{"compound": "tetragonal Pb2CdCl6", "space_group": "I4/mmm", "method": "DFT (PBE)", "density [g/cm³]": 4.828, "mean distance to the nearest neighbour [Å]": 2.753, "lattice constant a [Å]": 5.447, "lattice constant c [Å]": 17.14, "mean distance from the Cd site to its 6 nearest neighbours [Å]": 2.672}
{"compound": "Nb2CN", "space_group": "Imm2", "system": "+1.5% biaxial strain in the (001) plane", "method": "DFT (PBE)", "volume [Å³ per atom]": 11.5}
{"compound": "RuFe", "space_group": "Cmmm", "method": "DFT (r2SCAN)", "density of states within about 0.2 eV of the Fermi level [states/eV per atom]": 0.802, "mean Fermi velocity [10⁵ m/s]": 4.456, "spin polarisation near the Fermi level [%]": 18.10, "largest spin moment on one atom [μB]": 3.055}
{"compound": "rhombohedral RuNi", "space_group": "R-3m", "system": "under biaxial strain of -1.6% in the (0001) plane", "method": "PET-OMat-S (machine-learned potential)", "energy relative to the unstrained cell [meV/atom]": 11.02, "mean in-plane stress, positive in tension [GPa]": -9.190}